Calculated properties

| Crystal | Symmetry | System | Functional | Remark | Result |
|---|---|---|---|---|---|
| Ir2ScY4Mg | R-3m, #166 | - | PBE | - | average volume per atom 22.8 Å³ per atom |
| In2CO | Fd-3m, #227 | - | MACE-MPA-0 (machine-learned potential) | - | maximum phonon frequency at Γ (simulation cell) 540.8 cm-1; relative energy E_rel (reference: R-3m ordering) -4.556 meV/atom |
| MnAu | Pm-3m, #221 | - | MS2 | not the ground state | average volume per atom 16.2 Å³ per atom |
| Ta2S5 | P2/m, #10 | at 3 gigapascals | MACE-MPA-0 (machine-learned potential) | - | relative enthalpy ΔH vs. the Cmmm polymorph -7.180 meV/atom |